* Na10S16SbTaW2 (space group I-4), element: Na, temperature: 600, vacancies: 2: PET-MAD corrected by r2SCAN, by classical dynamics log10 of the Na tracer diffusion coefficient (or its upper bound) at 600 K with 2% Na vacancies, from MD with a DFT-corrected potential -4.69 cm²/s, log Na-ion conductivity (or upper bound) at 600 K with 2% Na vacancies 0.17 log₁₀ of S/cm, Ea for Na diffusion (2% Na-site vacancies, DFT-corrected MLIP-MD) 0.18 eV
* Na3Se4Ta (space group I-43m), element: Na, temperature: 600, vacancies: 2: PET-MAD corrected by r2SCAN+rVV10, by classical dynamics log10 of the Na tracer diffusion coefficient (or its upper bound) at 600 K with 2% Na vacancies, from MD with a DFT-corrected potential -5.62 cm²/s, log Na-ion conductivity (or upper bound) at 600 K with 2% Na vacancies -0.51 log₁₀ of S/cm
* HfNaScSe4 (space group P2_1/m), element: Na, temperature: 600, vacancies: 2: PET-MAD corrected by r2SCAN, by classical dynamics log10 of the Na tracer diffusion coefficient (or its upper bound) at 600 K with 2% Na vacancies, from MD with a DFT-corrected potential -4.89 cm²/s, log10 partial ionic conductivity of sodium at 600 K with 2% of Na sites unoccupied (DFT-corrected force-field MD, value or upper bound) -0.51 S/cm, Ea for Na diffusion (2% Na-site vacancies, DFT-corrected MLIP-MD) 0.13 eV